r2SCAN+rVV10 predicts that amorphous Ta63Hf24Si13 oxide (remark: a learned potential made the glass) has a material density of 7.116 g cm⁻³, a modulus of elasticity in tension of 85.9 GPa, an average cation coordination of 5.47, an avg. bond length of 1.956 angstrom and a formation energy per atom of -3.15 eV atom⁻¹.